Computed values

gallium arsenide, As(Ga)-H(i) associate, charge 0, spin 1/2, about C3v symmetry, nucleus: As with 3 Ga at 2.43 Å, 4.06 Å from the atom with the most spin / PBEsol on HSE06 geometries (remark: this charge is never the stable one; the isotropic part lacks core polarization; in a test radical the isotropic part was over 25% off the all-electron value) / isotropic part of the ⁷⁵As hyperfine interaction: 80.5 MHz / b(⁷⁵As) (anisotropic hf term, A∥ = a + 2b): 21.8 MHz